| compound | space group | case | method | remark | ¹⁸³W Fermi contact coupling a_iso [MHz] |
|---|---|---|---|---|---|
| m-hafnia | - | (W_Hf + Lu_Hf) complex, charge 0, spin 1/2, about C1 symmetry, nucleus: W with 7 O at 1.92 to 2.22 Å, part of the defect and with the most spin | DD-PBE0 on HSE06 geometries | transition-metal guests' couplings missed their lab check; much of the isotropic part may be the PAW potential's error; the PAW potential made test molecules' isotropic parts too large; the orbital term is left out, and may be large; the isotropic part lacks core polarization | -195 |
| ordered Hf0.5Zr0.5O2 | Pc, monoclinic | (W_Hf + F_O) complex, polar orthorhombic phase, Hf and Zr in alternate (001) planes, charge 0, spin 3/2, on the O site with 2 Hf and 1 Zr at a mean 2.11 Å, about C1 symmetry, nucleus: W with 5 O at 2.04 to 2.16 Å and 1 F at 2.20 Å, part of the defect and with the most spin | PBEsol on HSE06 geometries | transition-metal guests' couplings missed their lab check; much of the isotropic part may be the PAW potential's error; the PAW potential made test molecules' isotropic parts too large; the orbital term is left out, and may be large; the isotropic part lacks core polarization | -71.4 |